{"formula": "reaction Mo(Cp)* + H* → Mo* + CpH* on Mo(110)", "xc": "RPBE//rev-vdW-DF2", "remark": "this method puts whole depositions too far uphill", "ΔE_r (each adsorbed species calculated separately) [eV]": 0.51}
{"formula": "CH₃CH(CH₃)CHC(CH₃)CH₃(ads) → CH₃C(CH₃)CHC(CH₃)CH₃(ads) + H(ads) on the Ru(0001) surface", "xc": "r²SCAN+rVV10//rev-vdW-DF2", "remark": "not checked against measurements", "ΔE_r (each adsorbed species calculated separately) [eV]": -0.62}